Computed values

With r²SCAN+rVV10, we obtain for the (001) CuBa2S2Br2 surface in I4/mmm an electron work function of 4.72 eV.

With Boltzmann equation in r²SCAN+U, we obtain for copper(II) phosphate (Cu3(PO4)2) in P-1 (remark: without scattering by spins) a ratio of maximum to minimum directional lattice thermal conductivity at room temperature from the Boltzmann transport equation with r2SCAN+U of 2.28, a lattice thermal conductivity along the least conductive direction at room temperature (BTE, r2SCAN+U) of 2.97 W m⁻¹ K⁻¹, an average lattice thermal conductivity at room temperature from the Boltzmann transport equation with r2SCAN+U of 5.08 W m⁻¹ K⁻¹ and an average lattice thermal conductivity at room temperature for a grain size of 20 nm (r2SCAN+U) of 2.61 W m⁻¹ K⁻¹.

Calculations on D019 InTi3 with DFT (r2SCAN) yield a solar-weighted absorptance of a planar surface of 44 %, a T_vis (daylight, 10 nm thick film) of 25 %, a plasmonic quality factor −ε1/ε2 at 532 nm of 0.00 and a reflectivity at 532 nm of 50 %.

With r²SCAN+rVV10, we obtain for the (100) surface of cobalt triantimonide (CoSb3) in Im-3 (non-spin-polarized) (remark: may be polar) an E_surf of 1.12 J/m^2.

With the Boltzmann equation for a metal (r²SCAN, scaled by Ziman's formula, with PBEsol's spin-orbit correction), we obtain for ZnHf3N in Cmcm a Ziman resistivity ρe-ph at T = 77 K (r²SCAN plus SOC correction, if any) of 7.64 μΩ·cm.

With DFT (r2SCAN), we obtain for Y2Rh2Ge in C2/c a heat of formation of -0.94 eV/atom.

With hybrid DFT (HSE06), we obtain for gadolinium niobate (GdNbO4) in C2/c (remark: without scattering by spins) an aa component of the lattice thermal conductivity tensor at room temperature (phonon Boltzmann equation, DFT-HSE06) of 4.44 W m⁻¹ K⁻¹, a lattice thermal conductivity along the b axis at room temperature from the Boltzmann transport equation with HSE06 of 3.51 W m⁻¹ K⁻¹, a HSE06 lattice thermal conductivity κ_lat in the c direction at room temperature from the phonon Boltzmann equation of 4.60 W m⁻¹ K⁻¹, a mean lattice contribution to the thermal conductivity at room temperature with all elements monoisotopic (Boltzmann equation, HSE06) of 4.26 W m⁻¹ K⁻¹ and a BTE-calculated κ_latt in the direction of easiest heat flow at room temperature (DFT-HSE06) of 4.78 W m⁻¹ K⁻¹.

With r²SCAN0, we obtain for YRb3F6 in P2_1/c a heat of formation of -3.63 eV/atom.

Calculations on antiperovskite Ca3GeN (wavelength: 633, thickness: 10) with DFT-PBEsol yield a smallest principal plasma frequency ħω_p of 2.86 eV, an ωp,mid/ωp,max (principal values) of 1, a reflectivity at 633 nm of 10 %, a plasmonic quality factor −ε1/ε2 at 633 nm of 0.00, a CIE 1976 lightness (L*) of 53 and a CIELAB a* of -10.

With Boltzmann equation in r²SCAN, we obtain for wurtzite-derived Mg2SbN3 a Wigner coherence term as a fraction of the total lattice thermal conductivity at room temperature (r2SCAN, Boltzmann transport) of 0.36 %, a κL anisotropy (max/min) at room temperature from the r²SCAN phonon BTE of 1.25, a minimum over directions of the lattice thermal conductivity κl at room temperature from r2SCAN Boltzmann transport of 38.24 W m⁻¹ K⁻¹, a mean relative phonon linewidth at room temperature (BTE, r2SCAN) of 0.48 % and an orientationally averaged κ_lat at room temperature from r2SCAN of 41.69 W m⁻¹ K⁻¹.

With r²SCAN+rVV10, we obtain for MgHo2 in Cmcm an ωp,mid/ωp,max (principal values) of 0.81, a solar-weighted absorptance of a planar surface of 42 %, a T_vis (daylight, 10 nm thick film) of 22 %, a plasmonic quality factor −ε1/ε2 at 633 nm of 0.00, a reflectivity at 633 nm of 53 % and an absolute reflectance anisotropy between polarizations at 633 nm of 7 points.

With DFT (r2SCAN), we obtain for the (10-11) Sn2Ba surface in P-3m1 an electron work function of 3.39 eV.

With r²SCAN+rVV10, we obtain for Sn2P2Se6 in Pc a K0 of 22 GPa.

With r²SCAN+rVV10, we obtain for the (001) surface of Zr2Si in I4/mcm an E_surf of 2.34 J/m^2.

With r²SCANh, of the electrons alone, at long wavelengths, we obtain for Sn2Mg3O7 in Cmc2_1 a double refraction of 0.017 and a refractive index (RI) of 1.860.

Calculations on the (010) Mn2Ag3Sr4O4S4 surface in Ibam with DFT (r2SCAN) yield an E_surf of 0.84 J/m^2.